First-principles data

Crystal & Case & Functional & Remark & Result \\
\hline
amorphous In-Ga-Zn oxide (In:Ga:Zn = 3:1:1) & O atom (neighbours Zn at 1.94 Å (which has 4 O), In at 2.01 Å (5 O), In at 2.10 Å (6 O), Zn at 2.19 Å (4 O); 2.2 Å from the defect) at an O vacancy (charge +2; the missing O was bonded to 2 In, 1 Ga and 1 Zn; nearest metals Zn at 2.1 Å, In at 2.4 Å, Ga at 2.5 Å, In at 2.7 Å and Zn at 3.3 Å), 1 eV broadening, energy scale calibrated to ZnO's measured peak & r²SCAN with a full core hole & not checked against measurements; a learned potential made the glass; includes a lasting rearrangement of the glass & peak cross-section of the O K-edge absorption (1st of 4 peaks) 0.94 Mb; peak cross-section of the O K-edge absorption (2nd of 4 peaks) 0.77 Mb; peak cross-section of the O K-edge absorption (3rd of 4 peaks) 0.67 Mb; peak cross-section of the O K-edge absorption (4th of 4 peaks) 0.41 Mb \\
organosilicate glass (SiCOH) with one methyl group to three Si (modelled as Si30C10O55H30) & reaction Si-O + HCl → Si-Cl + H-O of one molecule with one Si-O bond, at one 1.62 Å bond picked for a low transition state, with the attacked Si bonded to 4 O, and the leaving O to 2 Si at an angle of 122° to the bond & transition-state theory on r²SCAN+rVV10 & not checked against measurements; the glass is a bond-switching model; no tunnelling or back reaction & log10 of the prefactor in s⁻¹ (including the zero-point term, 900 °C) 11.5 \\
gas-phase oxidative addition Ir(C2H4)(acac) + H2 → IrH2(C2H4)(acac) & acac: acetylacetonate & ωB97M-V//ωB97X-D3(BJ) & this method missed its lab check on transition metals' reaction enthalpies & reaction enthalpy at 298 K -174.4 kJ/mol; Gibbs energy of reaction at 100 °C and 1 bar -128.7 kJ/mol; Gibbs energy of reaction at 200 °C and 1 bar -116.3 kJ/mol; Gibbs energy of reaction at 300 °C and 1 bar -103.8 kJ/mol; Gibbs energy of reaction at 400 °C and 1 bar -91.3 kJ/mol \\
Pca2_1 Hf$_{0.5}$Zr$_{0.5}$O$_{2}$(001) ferroelectric capacitor with Si-terminated MoSi$_{2}$(001) electrodes under short-circuit boundary conditions & 8 cation planes thick, ordered alloy, tetragonal MoSi2 strained to fit the film, abrupt single-domain model, polarization counted from cubic fluorite, polarized from bottom to top, with one O vacancy in the outermost layer at the top interface, one per 53 Å², neutral cell, planes counted from the interface that the polarization points away from & r²SCAN+rVV10 & not checked against measurements & defect-induced band shift relative to the Fermi level in cation plane 7 -0.71 eV; defect-induced band shift relative to the Fermi level in cation plane 8 -0.39 eV \\